DFT results

Formula, Symmetry, System, Functional, Remark, Density of states within about 0.4 eV of the Fermi level [states/eV per atom]
tetragonal Mg₂IrSi₂, "P4/mbm, No. 127", "neutral Ir-site vacancy (V_Ir), 40-atom cell", DFT (r2SCAN), -, 0.192
hexagonal Ni₂Ge, "P6₃/mmc, No. 194", "Ge-site Sn (Sn_Ge), 1 in 12", DFT (r2SCAN), -, 0.558
orthorhombic ordered Ge₀.₄Si₀.₆C, "Imm2, No. 44", "neutral C-on-Ge antisite defect (C_Ge) (next to 2 C), 50-atom cell", DFT (PBEsol), -, 0.080
hexagonal Cu₆InSn, "P6̄m2, No. 187", "Cu-site Ni (Ni_Cu) (site 2 of 2), 1 in 18", WC, doubtful, 0.308